superlattice built from repeated rutile TiO2/SnO2 (001) bilayers, alternating layers 7 and 1 cation planes thick, mechanically free by HSE06 on r2SCAN+rVV10 geometries (remark: not checked against measurements) -> relative energy vs. 0.875 rutile TiO2 + 0.125 rutile SnO2 34.3 meV per formula unit